Simulation summary

Compound  Space group  System  Method  Remark  Result
TiCuLa3S7  P6_3  -  HSE06 hybrid DFT  -  formation energy from the elements -1.98 eV atom⁻¹
La6Bi3PTe2  C2/m  -  r2SCAN meta-GGA  -  average DOS within approximately ±0.4 eV of the Fermi level 0.372 states/eV per atom
LiAg2TaSe4  I-4  -4.5% uniaxial strain along [100]  DFT (PBEsol)  -  theoretical minimum direct band gap 1.489 eV
AlNb2  I4/mmm  lattice parameters set to Nb2In values  HISS  -  average DOS within approximately ±0.2 eV of the Fermi level 0.588 states/eV per atom; average v_F 4.566 10⁵ m/s
Ta4B3P  R-3m  -  DFT (PBEsol)  without LO-TO splitting  highest phonon wavenumber at q = 0 (without LO–TO splitting) 666 cm-1
Ni2Pt4PdMnFe4  P4mm  -  HSE06 hybrid DFT  -  theoretical energy band gap 0.00 eV
lithium orthoarsenate  P-43n  biaxially strained by -3% in the (001) plane  DFT (PBEsol)  -  m_h* (harmonic average over directions) 1.663 mₑ; median energy of optical transitions 9.784 eV; energy difference ΔE with respect to the unstrained lattice 10.06 meV atom⁻¹; mean in-plane stress σ_∥ (positive = tensile) -5.115 GPa
ZnMn3  R-3m  -  DFT (PBEsol)  -  formation energy from the elements 0.06 eV atom⁻¹
Au2Nb3  I4/mmm  -  SOGGA  -  formation energy from the elements -0.19 eV atom⁻¹
Nb2Ta2SiC2  R3m  R3m atomic arrangement with 29% mixed pairs  r2SCAN meta-GGA  -  formation energy from the elements -0.49 eV atom⁻¹
Nb3Mo2VC2N4  Cm  -  r2SCAN+rVV10  -  average volume per atom 10.4 Å³/atom
thortveitite-type Mg2As2O7  C2/m  +2% uniaxial strain along [010]  PBEsol0  -  strong-absorption onset (α = 10 μm⁻¹) 7.115 eV; R(589 nm) 6.268 %; real part of the complex refractive index at 589 nm 1.668; imaginary refractive index (589 nm) 0.000; real part of the complex refractive index at 193 nm 1.912; imaginary refractive index (193 nm) 0.043
AuSeO3  P2_1/m  -  DFT (PBEsol)  -  average DOS within approximately ±0.4 eV of the Fermi level 0.366 states/eV per atom
Hf2N2Se  Immm  -  HSE06+BSE  -  median energy of optical transitions 5.229 eV
FeTlSe2  C2/m  -2% strain applied along the [010] axis  DFT (PBEsol)  not the ground state; doubtful  average DOS within approximately ±0.2 eV of the Fermi level 0.635 states/eV per atom; energy difference ΔE with respect to the unstrained lattice 2.967 meV atom⁻¹; axial stress under uniaxial loading (tensile positive) -2.021 GPa
CdAt2  I-42d  -  HISS  -  theoretical minimum direct band gap 2.768 eV; m_h* (harmonic average over directions) 0.581 mₑ; VRH shear modulus G 3.80 GPa; VRH-averaged elastic modulus E 9.32 GPa; second-order elastic constant C11 8.51 GPa; second-order elastic constant C12 1.79 GPa